Simulation summary

When an O atom (bonded to 2 In, 1 Ga and 1 Zn; 3.26 Å from the defect) at an O vacancy holding one H (charge +1; as H on metal; the missing O was bonded to 3 In and 1 Ga; nearest metals In at 1.9 Å, In at 2.1 Å, Ga at 2.4 Å, In at 2.4 Å and Ga at 3.3 Å) in non-crystalline InGaZnO₄ is calculated with LAK on r2SCAN geometries (remark: such values missed their lab check; a learned potential made the glass; includes a lasting rearrangement of the glass), the ¹⁷O quadrupole coupling constant (C_Q) is 1.47 MHz.

When an O atom (bonded to 2 In and 1 Ga; 3.90 Å from the defect) at interstitial H (charge +1; as a hydroxyl; nearest metals Zn at 2.4 Å, Zn at 2.5 Å, In at 2.6 Å, Zn at 2.7 Å and Zn at 3.0 Å) in amorphous In-Ga-Zn oxide (In:Ga:Zn = 1:3:2) is calculated with LAK on r2SCAN geometries (remark: such values missed their lab check; a learned potential made the glass), the ¹⁷O quadrupole coupling constant (C_Q) is 4.53 MHz.